Relaxed structures from a DFT study of the gas-phase silylation InF3 + SiH2Cl2 → In(SiHCl2)F2 + HF

They can include metastable forms and fragments. Learned potentials proposed many of the starting structures.

A free molecule (2 Cl, 2 F, 1 H, 1 In and 1 Si atoms, singlet), relaxed in ωB97X-D3(BJ):
7
pbc="F F F"
In -0.722 0.703 -0.93
Cl 1.199 0.614 2.214
Si 0.716 -0.611 0.659
H 1.96 -1.124 0.057
Cl -0.387 -2.192 1.323
F -0.359 1.04 -2.809
F -2.407 1.571 -0.515

The products' complex (2 Cl, 3 F, 2 H, 1 In and 1 Si atoms, singlet), relaxed in ωB97X-D3(BJ):
9
pbc="F F F"
In -0.242 0.669 -0.662
F -0.061 1.855 -2.18
F -2.246 0.624 -0.294
F -1.43 -1.084 -1.649
Cl 0.692 -2.05 1.63
Si 1.354 -0.21 1.066
H 2.748 -0.326 0.601
H -2.116 -0.552 -1.162
Cl 1.3 1.074 2.649
